Computed values

the SrCN₂(011̄2)/CaMg₂Sb₂(0001) interface was studied in r²SCAN+rVV10 with HSE06 band edges, where its valence offset (film less substrate) equals -3.07 eV and its conduction offset (film less substrate) equals 0.17 eV.